| compound | theory | remark | Ru self-interstitial migration energy along [10-1-4] [eV] |
|---|---|---|---|
| Ru self-diffusion along the (20-21)[1-210] symmetric tilt grain boundary in hcp Ru | GGA-PBEsol | the same calculation in r2SCAN missed its lab check; may depend on the cell's width | 2.21 |